Simulation summary

Within rev-vdW-DF2, the F adatom on the mixed Al/Rh-terminated RhAl(110) surface (1.3 × 10¹⁴ F atoms/cm², lowest-energy position) (remark: has an imaginary mode, so a lower structure may lie near) is found to have an imaginary vibrational frequency of F in the fixed host (lowest of three modes) of 126 cm⁻¹, an imaginary vibrational frequency of F in the fixed host (middle of three modes) of 116 cm⁻¹ and a vibrational frequency of F in the fixed host (highest of three modes) of 543 cm⁻¹.
removal of one neutral hydrogen atom from MoH(CO)⁺ in vacuum to leave Mo(CO)⁺ was studied in ωB97M-V//ωB97X-D3(BJ) (remark: not checked against measurements), where its dissociation energy at 0 K equals 2.07 eV.
Pca2₁ HfO2 with 3.12% Ca on cation sites, compensated by vacancies on 1.56% of O sites ((001) film, in-plane biaxial strain -2%, a single quasi-random Hf31CaO63 configuration, best (lowest) unconstrained path found for reversing P in 32 f.u.) was studied in r²SCAN+rVV10 (remark: not checked against measurements), where its switching barrier equals 30.0 meV per formula unit.
a near-interface Si dangling bond with three C neighbours in SiO2 on the polar 4H-SiC surfaces (0.8 Å into the 4H-SiC from interface 1, the Si face, (0001), of 4H-SiC against SiO2, total charge 0, reaction: Si-H + H2O → Si-OH + H2) was studied in RPBE (remark: one path at one site in one model; not checked against measurements), where its energy of the initial state relative to the neutral passivated site alone and H2O in the gas equals 0.24 eV, its energy of the transition state relative to the neutral passivated site alone and H2O in the gas equals 2.14 eV and its energy of the final state relative to the neutral passivated site alone and H2O in the gas equals 0.28 eV.
Within B2GP-PLYP-D3(BJ)//ωB97X-D3(BJ), dissociative electron capture by gaseous CH2=CHCN to yield CH2CCN and H⁻ (parent molecule: acrylonitrile) (remark: not checked against measurements; spin-contaminated) is found to have a thermochemical threshold energy at 0 K of 4.02 eV.
Within r²SCAN+rVV10, a freestanding (110)-oriented rutile TiO2 (P42/mnm) film 4 cation layers thick (lateral cell dimensions optimized, as-cut areas used, no adsorbates) (remark: not checked against measurements) is found to have a mean bond length of O bound to 2 cations (at the surface) of 1.81 Å, a mean Bader charge of O bound to 2 cations (at the surface) of -1.03 e, a mean bond length of O bound to 3 cations (at the surface) of 1.96 Å and a mean Bader charge of O bound to 3 cations (at the surface) of -1.20 e.
The reaction GeH4(g) → GeH3* + H* (dissociative adsorption) at the two atoms of one dimer (bare Ge and bare Ge) on clean 2×1 surface of pseudomorphic Si0.5Ge0.5(001) with the Si in-plane lattice parameter (in-plane strain −2.0%) (lateral cell area of 2.36 nm²) was studied in rev-vdW-DF2//r²SCAN+rVV10 (remark: r2SCAN+rVV10 missed its lab check on barriers; one random arrangement of the alloy), where its activation barrier (from the adsorbed state) equals 0.72 eV, its transition-state energy (relative to the separated reactants) equals 0.43 eV, its reverse barrier equals 1.73 eV and its overall barrier (largest rise from any state to a later one) equals 0.72 eV.
Within r2SCAN, an O atom (bonded to 1 In and 2 Ga; 2.96 Å from the defect) at an O vacancy holding one H (charge -1; as H on metal; the missing O was bonded to 1 In, 2 Ga and 1 Zn; nearest metals Ga at 1.9 Å, Ga at 2.2 Å, In at 2.3 Å, Ga at 2.9 Å and Zn at 3.0 Å) in low-density non-crystalline InGaZnO4 (mass density 4.75 g/cm³) (remark: not checked against measurements; a learned potential made the glass; metals trap two of the electrons, and in HSE06 such forms are almost never as stable as charge +1; without the cell's charged background, about 0.2 eV higher per unit of positive charge; with the core hole its sign may differ) is found to have an initial-state O 1s binding-energy shift (relative to its element's mean in the defect-free film) of -0.22 eV and an initial-state O 1s binding-energy shift (relative to the same atom without the defect) of 0.03 eV.
Within r²SCAN+rVV10 + transition-state theory with a kT/h prefactor, regular Hf-O bonding site near the all-amorphous interface of HfO2 on In2O3 (1.5 Å into the amorphous HfO2 from interface 2, total charge 0, reaction: among the atoms of Hf-O + H2, a step that breaks In-O, In-O, In-O, In-O, In-O, O-Hf and H-H and forms In-O, In-O, In-O, In-O, In-O, In-O, In-O, O-H and O-H) (remark: one path at one site in one model; a more direct path may be much lower; an end point may not be fully relaxed; may include a change elsewhere in the stack; more than one step, with one saddle converged; not checked against measurements) is found to have a log10 of the zero-point-corrected forward rate per second (at 125 °C) of 1.1 and a log10 of the zero-point-corrected forward rate per second (at 400 °C) of 6.2.
Within RPBE on rev-vdW-DF2 geometries, one Sc atom on free-standing monolayer 1H-NbS2 with one S vacancy in the upper face (remark: not checked against measurements) is found to have a barrier to pass through the sheet from where it lands (from above) of 2.52 eV and a barrier to pass through the sheet from where it lands (from below) of 2.52 eV.
lanthanum-doped wurtzite Al0.67Sc0.33N (8.33% of cation sites) ((0001) film, +2% biaxial strain, one Al28Sc16La4N48 SQS) was studied in r²SCAN+rVV10, where its effective coordination number of N equals 3.6 and its mean bond length of N equals 1.988 Å.
the Σ51 (1 1 10)[1-10] symmetric tilt grain boundary in bcc Nb was studied in r2SCAN (remark: not checked against measurements), where its work of separation to the crystal's plain, relaxed faces equals 4.25 J/m² and its work of cleaving the perfect crystal on the boundary's planes equals 5.05 J/m².
Within r²SCAN+rVV10//rev-vdW-DF2, Al(CH3)3 adsorbed on Mo(111) (remark: the same calculation in rev-vdW-DF2 missed its lab check; some starts fell apart, so it may be short-lived) is found to have an adsorption energy (negative if bound) of -3.61 eV and a formation energy (against Al(s), CH4(g) and H2(g)) of -1.43 eV.
Within CCSD(T)//ωB97X-D3(BJ), the gas-phase dissociative electron attachment e⁻ + ZnHEt → ZnEt⁻ + H (remark: not checked against measurements) is found to have a thermochemical threshold energy at 0 K of 2.52 eV.
gaseous Fe(C4H6)(CO)3 (name: (butadiene)tricarbonyliron) was studied in PBE0-D3(BJ)//ωB97X-D3(BJ) (remark: not checked against measurements), where its vertical ionization energy equals 8.05 eV and its adiabatic ionization energy equals 7.49 eV.
the reaction CH2NH* → CH2N* + H* on Si-terminated MnP-type RhSi(011) (axes b < a < c) was studied in rev-vdW-DF2, where its N-H distance in the transition state (breaking bond) equals 1.44 Å, its magnitude of the transition state's imaginary frequency (rigid slab) equals 1128 cm-1, its net Bader charge on the adsorbate in the transition state equals -0.50 e and its zero-point correction to the forward barrier equals -0.22 eV.
Within r²SCAN+rVV10, SiMe3(NMe2) adsorbed on bare β-Si3N4(0001) (coverage 0.67 per nm², reacted: split into SiC4H11N (on N and Si), H (on N) and CH3 (on Si), 1 Si-C and 1 C-H bonds opened) (remark: not checked against measurements; the surface is metastable, as it has a lower form; other products may be lower) is found to have a reactive adsorption energy from the gas (negative if exothermic) of -5.45 eV.
the reaction Al(N(CH3)2)(CH3)* → Al(CH3)* + N(CH3)2* on W(110) was studied in rev-vdW-DF2 (remark: this method puts whole depositions too far uphill), where its reaction energy (each species adsorbed separately) equals -0.23 eV.
An N atom (bonded to 3 C, and to Al of the surface) of intact adsorbed NMe3 on bare NiAl(110) (coverage 1.08 per nm²) was studied in r²SCAN ΔSCF on r²SCAN+rVV10 geometries (remark: not checked against measurements; the hole is probably overscreened in this small cell), where its core-level N 1s binding-energy shift (relative to N bonded to 3 C in gaseous NMe3, after adding the adsorbate-free surface's work function) equals 0.53 eV and its final-state (screening) part of the N 1s shift (relative to N bonded to 3 C in gaseous NMe3, after adding the adsorbate-free surface's work function) equals -2.42 eV.
Within HSE06, Ti on Mg's site in MgZn7Se8 (F-43m) (an ordered alloy) (remark: less sure for a partly filled d or f shell; the host's gap may be too narrow; this method missed its lab check) is found to have a transition level above valence band (+2/+1) of 0.39 eV, a transition level below conduction band (+2/+1) of 2.11 eV, a transition level above valence band (+1/0) of 1.52 eV and a transition level below conduction band (+1/0) of 0.98 eV.
A nickel substitutional on gallium (NiGa) in ZB GaAs was studied in DD-RSH-CAM (remark: this method missed its lab check), where its highest stable charge equals 0.00 e and its lowest stable charge equals -1 e.
Rh adatom on a free-standing GaS monolayer containing a single top-layer S vacancy (adsorbed from above, 63-atom sheet supercell) was studied in HSE06+rVV10 on r²SCAN+rVV10 geometries, where its highest filled level relative to the vacuum (on the atom's side) equals -6.41 eV and its lowest empty level relative to the vacuum (on the atom's side) equals -5.12 eV.
Within HSE06 (partly with r²SCAN force constants), wurtzite AlN (P63mc) is found to have a highest phonon frequency of 27.7 THz, a direction-averaged slow transverse sound speed of 6.08 km/s, a direction-averaged fast transverse sound speed of 6.35 km/s and a direction-averaged longitudinal sound speed of 10.9 km/s.
Within r2SCAN, a Zn atom (bonded to 4 O; 3.66 Å from the defect) at an O vacancy holding two H (charge +2; as one H on metal and a hydroxyl; the missing O was bonded to 1 In and 3 Zn; nearest metals Zn at 1.7 Å, Zn at 2.2 Å, Zn at 2.2 Å, In at 2.5 Å and Zn at 3.0 Å) in amorphous oxide with a metal composition of In:Ga:Zn = 2:1:3 (remark: such values missed their lab check; a learned potential made the glass) is found to have a quadrupole coupling C_Q of ⁶⁷Zn of 29.3 MHz and a field-gradient asymmetry η of 0.73.
an interstitial O2 molecule in amorphous In-Zn oxide (In:Zn = 1:5) (mean over sites beside voids, Fermi level at the conduction band minimum, against O2 gas) was studied in HSE06 (relaxed in HSE06) (remark: a learned potential made the glass; not checked against measurements, and a related check on crystals missed; without dispersion), where its formation energy (charge -1) equals 0.56 eV and its formation energy (charge -2) equals 0.20 eV.
A Zn atom (in CH3Zn; bonded to C, and to Co of the surface) of reacted ZnMe2 (split into CH3Zn (on Co) and CH3 (on Si)) on adsorbate-free (111) surface of CoSi2 with Si/Co/Si as its top three atomic layers (adsorbed at a surface density of 0.91 × 10¹⁴ per cm²) was studied in r²SCAN ΔSCF on r²SCAN+rVV10 geometries (remark: its lab check passed, but had no case like this; its calibration, in a metal, may not carry over; other products may be lower), where its core-level Zn 2p3/2 binding energy (from the Fermi level, calibrated to one measured line) equals 1021.20 eV.
An O atom (bonded to 2 In and 2 Ga; 3.69 Å from the defect) at interstitial H (charge -1; as a hydroxyl; nearest metals In at 2.4 Å, In at 2.7 Å, In at 2.7 Å, In at 2.8 Å and In at 3.0 Å) in amorphous InGaO_x (In/Ga = 1/2) was studied in HSE06 on r²SCAN geometries (remark: such values missed their lab check; a learned potential made the glass; it may ionize in a larger cell; metals trap two of the electrons, and in HSE06 such forms are almost never as stable as charge +1; includes a lasting rearrangement of the glass), where its quadrupole coupling C_Q of ¹⁷O equals 4.43 MHz.
NH2/Ir(111) (lateral cell area: 1.03 nm²) was studied in optB88-vdW//rev-vdW-DF2, where its mean formation energy per adsorbate (15.5 per nm², against NH3(g) and H2(g)) equals 0.25 eV.
Within scalar-relativistic r²SCAN, an isolated neutral Cu–Cs atom pair (lowest-energy state found, classical scattering from the repulsive branch, Cs incident on Cu at rest, as a function of laboratory energy) (remark: not checked against measurements) is found to have a nuclear stopping cross section (at 309 eV) of 596 eV Å², a nuclear stopping cross section (at 927 eV) of 1140 eV Å², a nuclear stopping cross section (at 3091 eV) of 2160 eV Å² and a nuclear stopping cross section (at 9274 eV) of 3420 eV Å².
An O atom (bonded to 1 In and 3 Zn at 1.98 to 2.22 Å) in amorphous In-Zn oxide (In:Zn = 5:1) (defect-free, quenched sample 2) was studied in r²SCAN with semicore states (remark: such values missed their lab check; a learned potential made the glass), where its quadrupole coupling C_Q of ¹⁷O equals -3.03 MHz.
Within transition-state theory on optB88-vdW//r²SCAN+rVV10, the reaction OH* + H2 → H* + H2O on amorphous MoO3 with 4.1 OH/nm² (model of the native oxide on Mo) (1.46 nm² slab cell, gas phase at 10 Pa) (remark: r2SCAN+rVV10 missed its lab check on barriers; a higher saddle may lie on the way; a lower path may exist; one patch of a glass that a learned potential made) is found to have a Arrhenius activation energy of the reaction from the adsorbed state (250 °C) of 1.36 eV, a log10 of the rate constant of the reaction from the adsorbed state in s⁻¹ (250 °C) of -2.0, a log10 of the reverse rate constant in s⁻¹ (250 °C) of 12.9 and a log10 of the reaction probability per collision (250 °C) of -18.3.
Within HSE06-D3(BJ)//r²SCAN+rVV10 with a ωB97M-V cluster correction, the reaction AsH3(g) → AsH2* + H* (dissociative adsorption) at two bonded surface atoms (bare Ge and bare Ge) on otherwise H-covered Ge(110) (1.36 nm² cell) (remark: not checked against measurements) is found to have an adsorption energy before reaction (negative if bound) of -0.75 eV and a reaction energy (from the separated reactants to the product) of -1.93 eV.